Simulation summary

formula, system, method, remark, result
gaseous OsCl4, name: osmium tetrachloride, ωB97X-D3(BJ), a ground state's spin is unsure, Hirshfeld charge on the Os atom 0.47 e; Hirshfeld charge on each Cl atom -0.12 e; Hirshfeld spin population on the Os atom 2.85; Hirshfeld spin population on each Cl atom 0.29
gaseous OsO2Cl⁺, "singlet, cation of: chlorodioxoosmium", ωB97X-D3(BJ), -, Hirshfeld charge on the Os atom 0.88 e; Hirshfeld charge on each O atom -0.05 e; Hirshfeld charge on the Cl atom 0.21 e
gaseous OsH2⁻, "quartet, anion of: osmium dihydride", ωB97X-D3(BJ), -, Hirshfeld charge on the Os atom -0.51 e; Hirshfeld charge on each H atom -0.24 e; Hirshfeld spin population on the Os atom 2.94; Hirshfeld spin population on each H atom 0.03
gaseous Os(OH), name: hydroxoosmium, ωB97X-D3(BJ), -, Hirshfeld charge on the Os atom 0.10 e; Hirshfeld charge on the hydroxo ligand -0.10 e; Hirshfeld spin population on the Os atom 2.81; Hirshfeld spin population on the hydroxo ligand 0.19
gaseous OsOF3⁻, "singlet, anion of: trifluorooxoosmium", ωB97X-D3(BJ), -, Hirshfeld charge on the Os atom 0.28 e; Hirshfeld charge on the O atom -0.28 e; least positive Hirshfeld charge on one F atom -0.36 e; most positive Hirshfeld charge on one F atom -0.29 e
gaseous Os(OH)⁻, "quintet, anion of: hydroxoosmium", ωB97X-D3(BJ), -, Hirshfeld charge on the Os atom -0.63 e; Hirshfeld charge on the hydroxo ligand -0.37 e; Hirshfeld spin population on the Os atom 3.79; Hirshfeld spin population on the hydroxo ligand 0.21
gaseous OsI3⁺, "triplet, cation of: osmium triiodide", ωB97X-D3(BJ), -, Hirshfeld charge on the Os atom 0.16 e; Hirshfeld charge on each I atom 0.28 e; Hirshfeld spin population on the Os atom 1.48; Hirshfeld spin population on each I atom 0.17